Computed values

r2SCAN+rVV10 with independent particles and HSE06's gap, where absorption reaches 1 per μm run on KAg₂SbS₄ (I4̄2m), r2SCAN+rVV10 optimized structure (remark: by direct transitions alone, 1.20 eV above the indirect gap) finished: calculated Eg (optical) = 2.48 eV